First-principles data

Formula & Theory & Framework energy relative to the quartz phase [kJ/mol per T] \\
\hline
SiO2 with ATO topology at 355 K and 0.8 bar & PBE-D3(BJ) & 8.5 \\